We ran optB88-vdW//r²SCAN+rVV10 on the reaction Hf(NMe2)4 → Hf(NMe2)3* + NMe2* (Hf(NMe2)4 = tetrakis(dimethylamido)hafnium) at a full inhibitor layer of ethanol (bound by EtOH → C2H5O* + ½ H2; 5.9 per nm²) on bare Mo(110) (1.54 nm² cell) (remark: not checked against measurements; a product has no bond to the surface, and might desorb) and found that its adsorbed-product state energy with respect to the isolated reactants is 1.54 eV. When the reaction Ru(tmm)(CO)3* + O* → Ru(CH2C(CH)CH2)(CO)3* + OH* on Ru(10-11) (tmm: trimethylenemethane) is calculated with r²SCAN+rVV10//rev-vdW-DF2 (remark: this method puts whole depositions too far uphill), the energy of reaction with all species adsorbed separately is -0.19 eV. We ran HSE06-D3(BJ)//r²SCAN+rVV10 on the reaction O-H* + PCl3 → O-PCl2* + HCl on a-SiO2 with an OH site density of 4.1 sites/nm² (1.45 nm² cell) (remark: not checked against measurements; one patch of a glass that a learned potential made; the slab has a lower form) and found that its adsorbed-product state energy with respect to the isolated reactants is -0.49 eV, its ΔE, separated reactants → separated products is -0.13 eV and its by-product desorption energy is 0.36 eV.